Simulation summary

ordered In0.25Al0.75P0.5Sb0.25As0.25 (Cm)
functional: mBJ
harmonic mean of the directional hole effective masses: 0.309 m_0

zinc telluride (ZnTe), uniaxial ε_[111] = +1.6%, ε⊥ = 0
functional: hybrid DFT (HSE06)
calculated Eg^dir: 2.124 eV
experiment: unstrained ZnTe (F-43m): band gap 2.2 eV (approximate)

TiAgAl5 (P4/mmm)
functional: hybrid DFT (HSE06)
lowest ω_opt(Γ) (< 0 if imaginary): 105.9 cm⁻¹

ordered HgSe0.75Te0.25 (Amm2)
functional: DFT-LDA
enthalpy of formation: -0.2 eV atom⁻¹

Ba2Cu3S5 (Cmmm)
functional: DFT (r2SCAN)
lowest ω_opt(Γ) (< 0 if imaginary): 33.05 cm⁻¹

palladium (Pd), ε_biax = +0.75% in the (111) plane
functional: PET-MAD-S 1.6 (machine-learned potential)
strain energy: 1.169 meV per atom
average in-plane stress (σxx + σyy)/2 (tensile > 0): 1.694 GPa

CaHfN2 (I-42d)
functional: MACE-MPA-0+D3(BJ) (machine-learned potential)
remark: doubtful: it relaxed to a cell whose proportions differ from the given one's by over 8%
V/N: 16 Å³/atom

Zr2N (Pnnm)
functional: WC
calculated electronic band gap: 0.0 eV

SrSiP (P4/nmm)
functional: vdW-DF-cx
density of states within about 0.2 eV of the Fermi energy: 0.294 states/eV per atom

In3GaAs3Bi (R3m)
functional: DFT (r2SCAN)
remark: metallic, and in good metals electrons carry most of the heat; the lattice part leaves out scattering by electrons, so may be too high
lowest ω_opt(Γ) (< 0 if imaginary): 30.06 cm⁻¹
isotropic average of the lattice thermal conductivity tensor at 300 K: 11.47 W/(m K)
phonon thermal conductivity along the c-axis at 300 K: 8.919 W/(m K)
average lattice thermal conductivity of the isotopically pure crystal at 300 K: 11.50 W/(m K)

Al5N3P2 (R-3m)
functional: DFT (PBEsol)
remark: without LO-TO splitting
highest phonon wavenumber at q = 0 (without LO–TO splitting): 678 cm⁻¹

HfRh3 (R-3m)
functional: DFT (r2SCAN)
a: 5.538 angstrom
lattice parameter c: 6.781 angstrom
volumetric mass density: 13.48 g/cm^3
mean distance to the closest neighbouring atom: 2.768 angstrom
average distance d_avg from Hf to the 12 nearest atoms: 2.769 angstrom

BaCuGaGe2 (I-4m2), with the lattice vectors of BaAgGaGe2
functional: r2SCAN+SOC
density of states within about 0.2 eV of the Fermi energy: 0.288 states/eV per atom

SnIn2Se4 (R-3m)
functional: DFT-LDA
V/N: 25 Å³/atom

SrCaSc4O8 (F-43m)
functional: HSE06+BSE
ground-state direct-exciton binding energy: 0.885 eV
energy of the lowest optically active exciton: 4.937 eV
refractive index n at 589 nm with electron-hole interaction: 1.971

L10 IrMn, applied [110]–[001] shear of +5.4%
functional: PET-OMat-S (machine-learned potential)
highest Gamma-point phonon wavenumber of the calculated cell: 261.9 cm⁻¹
strain energy: 20.99 meV per atom
σ_shear: 9.395 GPa

Mg3Au2Ag3 (P-62m)
functional: TPSS
density of states within about 0.2 eV of the Fermi energy: 0.298 states/eV per atom

Nb3Al3Si2C4 (P-3m1)
functional: PET-OMat-S (machine-learned potential)
lowest ω_opt(Γ) (< 0 if imaginary): 36.28 cm⁻¹

Mg5Y (Cmmm), +3.6% shear strain between [001] and [100]
functional: DFT-LDA
calculated electronic band gap: 0.0 eV

W4GaC2As (P-6m2)
functional: PET-OMAD-S (machine-learned potential)
enthalpy of formation: 0.1 eV atom⁻¹

SrCu2O3 (Cmmm), at 5 GPa
functional: SevenNet-l3i5 (machine-learned potential)
V/N: 13 Å³/atom

ordered Mg0.5Cd0.25Zn0.25Se (Cm), (001) plane strained biaxially by +1.6%, remaining dimensions unchanged
functional: DFT (r2SCAN)
strain energy: 4.726 meV per atom
average in-plane stress (σxx + σyy)/2 (tensile > 0): 1.758 GPa

ordered W2.5Mo0.5Si (P-4m2), with the lattice vectors of V5MoSi2
functional: HSE12s+SOC
calculated electronic band gap: 0.0 eV

Y2VBiO8 (I-4m2)
functional: DFT (r2SCAN)
lowest ω_opt(Γ) (< 0 if imaginary): 41.69 cm⁻¹